Compound; System; Functional; Remark; Result
reaction Cu(hfac)(vtms)* → Cu(vtms)* + hfac* on Al-terminated θ-CuAl2(001) precovered with 1.6 CH3CH(CH2)CH3 per nm²; 1.83 nm² cell, hfac: hexafluoroacetylacetonate, vtms: vinyltrimethylsilane, SiC5H12; rev-vdW-DF2; "this method missed its lab check on clean surfaces' barriers; the layer has a lower arrangement that the search missed"; "activation barrier from the adsorbed reactant 0.24 eV; energy of the transition state relative to the gas-phase reactant -3.37 eV"
reaction Ni(iPr-dad)2* → Ni(CH3CH(CH3)NCHCHNC(CH3)CH3)(iPr-dad)* + H* on Ni/Si-terminated NiSi(111) precovered with 1.3 N(CH3)2 per nm²; 1.54 nm² cell, iPr-dad: 1,4-diisopropyl-1,4-diazabutadiene; r2SCAN+rVV10//rev-vdW-DF2; the same calculation in rev-vdW-DF2 missed its lab check on clean surfaces' barriers; "activation barrier from the adsorbed reactant 0.68 eV; energy of the transition state less that on the clean surface, both relative to the gas 0.67 eV"
CH3CH* dissociation into CH3* and CH* on the Al/Ru-terminated RuAl(110) surface; -; RPBE//rev-vdW-DF2; -; activation barrier from the adsorbed reactant 0.95 eV
reaction Ni(CH2CHCH2)(Cp)* → Ni(CH2CHCH)(Cp)* + H* on Al/Ni-terminated NiAl(110) precovered with 22.4 Ni per nm²; slab area 0.94 × 10⁻¹⁴ cm² per cell; r2SCAN+rVV10//rev-vdW-DF2; "the same calculation in rev-vdW-DF2 missed its lab check on clean surfaces' barriers; the surface itself rearranges; may include the slab's own magnetism; the program warned about an electronic state; an adsorbate's ring lies on the surface, and has nearly left its metal; an adsorbed state may be short-lived; the layer rearranges into a higher form than its reference, and a lower one may exist; only an estimate, as no saddle converged"; activation barrier from the adsorbed reactant 0.38 eV